| formula | symmetry | theory | result |
|---|---|---|---|
| Pd3As | I-4 | DFT (r2SCAN) | Pd 4d orbital occupancy per atom 9.2; centroid of the occupied Pd 4d PDOS (E_F = 0) -2.90 eV; As 4s orbital occupancy per atom 1.6; centroid of the occupied As 4s PDOS (E_F = 0) -12.21 eV; As 4p orbital occupancy per atom 3.4; centroid of the occupied As 4p PDOS (E_F = 0) -5.13 eV |
| LaPd2InGa2 | P-3m1 | DFT (r2SCAN) | In 5s orbital occupancy per atom 1.0; centroid of the occupied In 5s PDOS (E_F = 0) -6.47 eV; In 5p orbital occupancy per atom 2.0; centroid of the occupied In 5p PDOS (E_F = 0) -3.91 eV; Ga 4s orbital occupancy per atom 1.2; centroid of the occupied Ga 4s PDOS (E_F = 0) -6.27 eV |
| TaTi2Sc | P4/mmm, no. 123 | DFT (r2SCAN) | Sc 3d orbital occupancy per atom 1.8; centroid of the occupied Sc 3d PDOS (E_F = 0) -1.02 eV; Ti 3d orbital occupancy per atom 2.9; centroid of the occupied Ti 3d PDOS (E_F = 0) -1.10 eV; Ta 5d orbital occupancy per atom 4.3; centroid of the occupied Ta 5d PDOS (E_F = 0) -1.47 eV |
| In8PdSc2 | P4/mmm, no. 123 | DFT (r2SCAN) | Sc 3d orbital occupancy per atom 2.0; centroid of the occupied Sc 3d PDOS (E_F = 0) -1.85 eV; Pd 4d orbital occupancy per atom 9.3; centroid of the occupied Pd 4d PDOS (E_F = 0) -3.91 eV; In 5s orbital occupancy per atom 1.1; centroid of the occupied In 5s PDOS (E_F = 0) -5.88 eV |
| GaRh3Y2Si4 | P-4m2, no. 115 | DFT (r2SCAN) | Y 4d orbital occupancy per atom 2.1; centroid of the occupied Y 4d PDOS (E_F = 0) -2.68 eV; Rh 4d orbital occupancy per atom 8.4; centroid of the occupied Rh 4d PDOS (E_F = 0) -3.13 eV; Ga 4s orbital occupancy per atom 1.0; centroid of the occupied Ga 4s PDOS (E_F = 0) -7.98 eV |
| Co2Sc3Si7 | Cmmm, no. 65 | DFT (r2SCAN) | Sc 3d orbital occupancy per atom 2.1; centroid of the occupied Sc 3d PDOS (E_F = 0) -2.54 eV; Co 3d orbital occupancy per atom 8.1; centroid of the occupied Co 3d PDOS (E_F = 0) -2.53 eV; Si 3p orbital occupancy per atom 2.9; centroid of the occupied Si 3p PDOS (E_F = 0) -4.20 eV |
| Y6As5Te | C2/m, no. 12 | r2SCAN+rVV10 | Y 4d orbital occupancy per atom 2.0; As 4s orbital occupancy per atom 1.5; centroid of the occupied As 4s PDOS (E_F = 0) -11.00 eV; As 4p orbital occupancy per atom 4.0; centroid of the occupied As 4p PDOS (E_F = 0) -2.91 eV; Te 5s orbital occupancy per atom 1.6 |
| SnAgZr2 | P4/mmm, no. 123 | DFT (r2SCAN) | Zr 4d orbital occupancy per atom 3.2; centroid of the occupied Zr 4d PDOS (E_F = 0) -1.62 eV; Ag 4d orbital occupancy per atom 9.7; centroid of the occupied Ag 4d PDOS (E_F = 0) -5.14 eV; Sn 5s orbital occupancy per atom 1.4; centroid of the occupied Sn 5s PDOS (E_F = 0) -8.03 eV |
| GaTiVO6 | P42nm | DFT (r2SCAN) | V 3d orbital occupancy per atom 2.8; centre of gravity of the occupied V 3d states with respect to the top of the valence band -4.18 eV; O 2p orbital occupancy per atom 4.8; centre of gravity of the occupied O 2p states with respect to the top of the valence band -2.99 eV |
| bowieite (Rh2S3) | - | DFT (r2SCAN) | Rh 4d orbital occupancy per atom 7.8; centre of gravity of the occupied Rh 4d states with respect to the top of the valence band -3.08 eV; S 3p orbital occupancy per atom 4.4; centre of gravity of the occupied S 3p states with respect to the top of the valence band -4.31 eV |
| SrFePoO6 | C2 | r2SCAN+U | Fe 3d orbital occupancy per atom 5.6; centre of gravity of the occupied Fe 3d states with respect to the top of the valence band -5.65 eV; Po 6p orbital occupancy per atom 1.3; centre of gravity of the occupied Po 6p states with respect to the top of the valence band -4.83 eV; O 2p orbital occupancy per atom 5.0; centre of gravity of the occupied O 2p states with respect to the top of the valence band -2.45 eV |
| ordered TaW0.2Mo0.8 | P4/mmm, no. 123 | DFT (r2SCAN) | Ta 5d orbital occupancy per atom 3.9; centroid of the occupied Ta 5d PDOS (E_F = 0) -2.05 eV; W 5d orbital occupancy per atom 5.0; centroid of the occupied W 5d PDOS (E_F = 0) -2.06 eV; Mo 4d orbital occupancy per atom 5.3; centroid of the occupied Mo 4d PDOS (E_F = 0) -1.95 eV |
| Ac2LaNa3Te6 | C2/m, no. 12 | r2SCAN+rVV10 | La 5d orbital occupancy per atom 1.8; La 4f orbital occupancy per atom 0.2; centre of gravity of the occupied La 4f states with respect to the top of the valence band -0.74 eV; Ac 6d orbital occupancy per atom 1.9; Ac 5f orbital occupancy per atom 0.4; centre of gravity of the occupied Ac 5f states with respect to the top of the valence band -1.94 eV |
| In3Ni8Ca | R3m, no. 160 | DFT (r2SCAN) | Ni 3d orbital occupancy per atom 8.9; centroid of the occupied Ni 3d PDOS (E_F = 0) -1.69 eV; In 5s orbital occupancy per atom 1.2; centroid of the occupied In 5s PDOS (E_F = 0) -6.19 eV; In 5p orbital occupancy per atom 2.4; centroid of the occupied In 5p PDOS (E_F = 0) -3.95 eV |
| K4(H6TeO6)(P4O12)·2H2O | C2/c | DFT (r2SCAN) | K 3p orbital occupancy per atom 6.0; centre of gravity of the occupied K 3p states with respect to the top of the valence band -10.45 eV; H 1s orbital occupancy per atom 0.3; centre of gravity of the occupied H 1s states with respect to the top of the valence band -5.94 eV; P 3p orbital occupancy per atom 1.2; centre of gravity of the occupied P 3p states with respect to the top of the valence band -5.23 eV |
| Ba5Ti2As6 | Pbam | r2SCAN+rVV10 | As 4p orbital occupancy per atom 4.5; centre of gravity of the occupied As 4p states with respect to the top of the valence band -1.55 eV |
| HfCoSr2O6 | Fm-3m, no. 225 | r2SCAN+U | Co 3d orbital occupancy per atom 6.9; centre of gravity of the occupied Co 3d states with respect to the top of the valence band -3.81 eV; Hf 5d orbital occupancy per atom 1.9; centre of gravity of the occupied Hf 5d states with respect to the top of the valence band -3.26 eV; O 2p orbital occupancy per atom 5.1; centre of gravity of the occupied O 2p states with respect to the top of the valence band -2.27 eV |
| OsHfAs | P-62m, no. 189 | DFT (r2SCAN) | As 4p orbital occupancy per atom 3.5; centroid of the occupied As 4p PDOS (E_F = 0) -5.62 eV |
| InPd3Hf2 | Cmmm, no. 65 | DFT (r2SCAN) | In 5p orbital occupancy per atom 2.4; centroid of the occupied In 5p PDOS (E_F = 0) -3.21 eV |
| Ga2InY6 | Immm, no. 71 | DFT (r2SCAN) | Y 4d orbital occupancy per atom 1.9; centroid of the occupied Y 4d PDOS (E_F = 0) -1.35 eV; In 5s orbital occupancy per atom 1.2; centroid of the occupied In 5s PDOS (E_F = 0) -5.71 eV; In 5p orbital occupancy per atom 2.6; centroid of the occupied In 5p PDOS (E_F = 0) -1.74 eV |
| AlPt2SrGe | P4/nmm, no. 129 | DFT (r2SCAN) | Ge 4p orbital occupancy per atom 3.0; centroid of the occupied Ge 4p PDOS (E_F = 0) -3.80 eV |
| RuYLa | P-62m, no. 189 | DFT (r2SCAN) | Ru 4d orbital occupancy per atom 7.5; centroid of the occupied Ru 4d PDOS (E_F = 0) -1.83 eV |
| ZnBaOTe | P3m1, no. 156 | r2SCAN+rVV10 | Te 5s orbital occupancy per atom 1.9; centre of gravity of the occupied Te 5s states with respect to the top of the valence band -10.61 eV; Te 5p orbital occupancy per atom 5.2; centre of gravity of the occupied Te 5p states with respect to the top of the valence band -1.95 eV |
| Cr4GeAsN2 | P-6m2 | DFT (r2SCAN) | As 4s orbital occupancy per atom 1.6; centroid of the occupied As 4s PDOS (E_F = 0) -12.08 eV; As 4p orbital occupancy per atom 3.6; centroid of the occupied As 4p PDOS (E_F = 0) -4.10 eV; N 2p orbital occupancy per atom 4.2; centroid of the occupied N 2p PDOS (E_F = 0) -5.94 eV |